PbCs₂Cl₂At₂ (I4/mmm), +1% uniaxial strain parallel to [110]; PET-MAD-S 1.6 (machine-learned potential); strain energy: 0.351 meV per atom; uniaxial stress (+ tensile, − compressive): 0.244 GPa
InAlMgSe₄ (Imma); PET-OMAD-S (machine-learned potential); incompressibility: 60 GPa
Ca₂RbCsSb₂ (P4mm); RS-DDH; theoretical band gap E_g: 2.3 eV
HgGeTe (P3m1); r2SCAN+rVV10; atomic volume: 27 Å^3/atom